Rh4La2P3 (No. 119) / r2SCAN meta-GGA / mean interband ε2 from 800 to 2500 nm 33
ZrGaSi (Cmcm) / r2SCAN meta-GGA / mean interband ε2 from 800 to 2500 nm 23
Sn2AlSr2 (No. 72) / r2SCAN meta-GGA / mean interband ε2 from 800 to 2500 nm 13
Nb3Mo3AlSn (R3) / r2SCAN meta-GGA / mean interband ε2 from 800 to 2500 nm 59
HfLa3Sb5 (No. 193) / r2SCAN+rVV10 / mean interband ε2 from 800 to 2500 nm 16
Al2NbZr (No. 62) / r2SCAN meta-GGA / mean interband ε2 from 800 to 2500 nm 37
Rh2PdCoO6 (No. 65) / r2SCAN+U / mean interband ε2 from 800 to 2500 nm 10
PtHf6As2 (No. 189) / r2SCAN meta-GGA / mean interband ε2 from 800 to 2500 nm 30
Y3Rh7P4 (C2/m) / r2SCAN meta-GGA / mean interband ε2 from 800 to 2500 nm 30
Sc4SnCSb (Cmcm) / r2SCAN meta-GGA / mean interband ε2 from 800 to 2500 nm 16
Zn5NiY6 (No. 65) / r2SCAN meta-GGA / mean interband ε2 from 800 to 2500 nm 24
Ru6Nb5Ge (No. 71) / r2SCAN meta-GGA / mean interband ε2 from 800 to 2500 nm 41
MoTaTe4 (No. 31) / r2SCAN+rVV10 / mean interband ε2 from 800 to 2500 nm 17
PtSr2Si3 (No. 69) / r2SCAN meta-GGA / mean interband ε2 from 800 to 2500 nm 20
VPtSe5 (No. 63) / r2SCAN+rVV10 / mean interband ε2 from 800 to 2500 nm 21
InIrTi (No. 12) / r2SCAN meta-GGA / mean interband ε2 from 800 to 2500 nm 31